When Xe [Im3̄m, cubic] (at 1 GPa) is calculated with rVV10, the theoretical band gap is 5.82 eV. Experimentally, Xe (solid) has a band gap of 9.3 eV (solid, at zero pressure).
When TaNbN2 [P3m1] is calculated with PET-MAD-S 1.6 (machine-learned potential), the elastic constant C44 is 36.66 GPa, the Poisson's ratio (Hill average) is 0.386, the longitudinal speed of sound in a polycrystal is 5.752 km/s, the transverse speed of sound in a polycrystal is 2.476 km/s and the elastic Debye temperature is 354.7 K.
When Ag3GeTe4 [Pmn21] is calculated with r2SCAN, the energy of formation is -0.08 eV/atom.
We ran PET-OMat-S (machine-learned potential) on Ga₂Co₄Y₂La [C2/m, monoclinic] and found that its volume is 18.3 Å³/atom.
When VSCl [C2/m, monoclinic] (-0.8% uniaxial strain along [010]) is calculated with LDA (remark: doubtful: the average over energy may be far from the value at the Fermi level itself, and can even change the other way), the density of states within about 0.2 eV of the Fermi level is 0.684 states/eV per atom.
When MgCu₃ [Pm3̄m, cubic] is calculated with r2SCAN, the lowest optical phonon at the zone centre (negative if imaginary) is 160.7 cm⁻¹.
We ran r2SCAN on Ga₃Ag₄ [I4mm, tetragonal] and found that its density is 8.823 g/cm³, its mean distance to the nearest neighbour is 2.866 Å, its lattice constant a is 2.870 Å, its lattice constant c is 29.27 Å and its mean distance from the Ga site to its 12 nearest neighbours is 2.903 Å.
We ran r²SCAN+D3(BJ)-ATM+SOC on Cd3Zn2Se4Te [Imm2] and found that its energy of formation is -0.71 eV/atom.
We ran r2SCAN on Hg₂SeTe [I4̄2m, tetragonal] and found that its lattice constant a is 6.397 Å, its lattice constant c is 25.41 Å, its density is 7.764 g/cm³ and its mean distance to the nearest neighbour is 2.720 Å.
When YCu2Ga2 [P4/nmm] is calculated with SevenNet-0 (machine-learned potential), the energy of formation is -0.46 eV/atom.
When ScKSSe [R3m, rhombohedral] is calculated with SevenNet-l3i5 (machine-learned potential), the energy of formation is -1.70 eV/atom.
When C₂I₄O₂Pt₂ [C2/c, monoclinic] (-0.8% biaxial strain in the (010) plane) is calculated with r²SCAN+D3(BJ) (remark: doubtful), the mean electron mass is 2.20 m_e.